Computed values

At the r²SCAN0 level, TlAgSnFCl5 in Imm2 (remark: doubtful: it includes the strain energy of another functional's geometry) shows an alloy formation enthalpy from the I4mm parent compounds Tl₂SnFCl₅ and Ag₂SnFCl₅ of 7.979 meV/atom.